Crystal & Space group & Case & Method & Average isomer shift relative to CaSnO₃ or SnO₂ [mm/s] \\
\hline
Sn4Sb3 & R-3m & 119Sn Mössbauer spectrum & r2SCAN+rVV10 & 2.69 \\
Sn3Bi & Fm-3m & 119Sn Mössbauer spectrum & r2SCAN+rVV10 & 2.89 \\
Sn₅In₆Mg & Cmmm & 119Sn Mössbauer spectrum & r2SCAN & 2.86 \\
Sn₆YCa & P4/mmm & 119Sn Mössbauer spectrum & r2SCAN & 2.53 \\
SrPtSn2 & Cmcm & 119Sn Mössbauer spectrum & r2SCAN & 1.84 \\
Rh3IrSn4 & Pm & 119Sn Mössbauer spectrum & r2SCAN & 1.71 \\
ordered SnTe₀.₇₅S₀.₂₅ & Pmn2₁ & 119Sn Mössbauer spectrum & r2SCAN+rVV10 & 3.51 \\
TiSn₂V₃P₆O₂₄ & P1 & 119Sn Mössbauer spectrum & r2SCAN & 3.77 \\
MnSn2S4 & Imma & 119Sn Mössbauer spectrum & r2SCAN & 2.81 \\
Sn₄CuIrLa₂ & Amm2 & 119Sn Mössbauer spectrum & r2SCAN & 1.79 \\
Sn₅Pd₅Nd₃ & C2/m & 119Sn Mössbauer spectrum & r2SCAN & 1.81 \\
ordered SnSe₁.₅S₀.₅ & P1̄ & 119Sn Mössbauer spectrum & r2SCAN+rVV10 & 1.28 \\
ternary skutterudite Sn₃Co₂Se₃ & - & 119Sn Mössbauer spectrum & r2SCAN & 2.35 \\
Sn₄Zn₃CaSr₂ & P4̄m2 & 119Sn Mössbauer spectrum & r2SCAN & 2.09 \\
Ba5Sn4 & C2/m & 119Sn Mössbauer spectrum & r2SCAN & 2.00 \\
Sn₅Ca & P6/mmm & 119Sn Mössbauer spectrum & r2SCAN & 2.60 \\